* intermediate of the gas-phase protolysis TiCpCl3 + N2H4 → Ti(NH2NH)CpCl2 + HCl, 2S + 1 = 1, sole reacting bonds: old H-N, new Ti-N: ωB97X-D3(BJ) r_H–Cl (bond formed during the reaction) 2.03 Å, bond order (Mayer) of the H–Cl bond formed on going from reactants to products 0.25
* gas-phase adduct of IrCl3 with H2O2 preceding protonolysis to Ir(OOH)Cl2 and HCl, in the S = 1 spin state: ωB97X-D3(BJ) r_H–Cl (bond formed during the reaction) 2.20 Å, bond order (Mayer) of the H–Cl bond formed on going from reactants to products 0.12
* gas-phase adduct of Ru(NH2)Cl3 with NH3 preceding protonolysis to Ru(NH2)2Cl2 and HCl, spin-zero state: ωB97X-D3(BJ) r_H–Cl (bond formed during the reaction) 2.63 Å, bond order (Mayer) of the H–Cl bond formed on going from reactants to products 0.03
* first-order saddle point along the gas-phase silylation pathway from PtCl2(CO)2 + SiHCl3 to Pt(SiCl3)Cl(CO)2 + HCl, reaction step 2 of 2 on the singlet potential energy surface: ωB97X-D3(BJ) r_H–Cl (bond formed during the reaction) 1.61 Å, bond order (Mayer) of the H–Cl bond formed on going from reactants to products 0.45
* activated complex in the gas-phase protolytic reaction between NbCl3I2 and HI that yields NbCl2I3 and HCl, on the singlet potential energy surface: ωB97X-D3(BJ) forming H–Cl bond length 1.64 Å, H–Cl Mayer bond order (forming bond) 0.34
* the transition state of the gas-phase protolysis SiCl(CH3)3 + PH3 → CH3Si(CH3)2PH2 + HCl, singlet path, step 2 of 2: ωB97X-D3(BJ) r_H–Cl (bond formed during the reaction) 1.92 Å, bond order (Mayer) of the H–Cl bond formed on going from reactants to products 0.21
* gas-phase adduct of HfCl4 with CH3CH2OH preceding protonolysis to Hf(CH3CH2O)Cl3 and HCl, spin-zero state: ωB97X-D3(BJ) r_H–Cl (bond formed during the reaction) 2.64 Å, bond order (Mayer) of the H–Cl bond formed on going from reactants to products 0.02
* reaction of RuCl4 with HI to form RuCl3I and HCl in the gas phase: ωB97X-D3(BJ) H–Cl internuclear separation for the new bond in the second-listed product 1.28 Å, Mayer bond order (MBO) of the newly formed H–Cl bond in the second product 0.99
* activated complex in the gas-phase protolytic reaction between SiCl(NH2)3 and NH3 that yields Si(NH2)4 and HCl, reaction step 2 of 2 on the singlet potential energy surface: ωB97X-D3(BJ) r_H–Cl (bond formed during the reaction) 1.46 Å, bond order (Mayer) of the H–Cl bond formed on going from reactants to products 0.68
* gas-phase protonolysis TS for IrCl3 + (CH3)2NNH2 → Ir(CH3N(CH3)NH)Cl2 + HCl, on the triplet surface: ωB97X-D3(BJ) forming H–Cl bond length 1.44 Å, H–Cl Mayer bond order (forming bond) 0.70
* product complex for the gas-phase protonolysis reaction CuCl + HBr → CuBr + HCl, spin-zero state: ωB97X-D3(BJ) r_H–Cl (bond formed during the reaction) 1.29 Å, bond order (Mayer) of the H–Cl bond formed on going from reactants to products 0.95
* activated complex in the gas-phase protolytic reaction between VOCl3 and HI that yields VOCl2I and HCl, on the singlet potential energy surface: ωB97X-D3(BJ) forming H–Cl bond length 1.69 Å, H–Cl Mayer bond order (forming bond) 0.30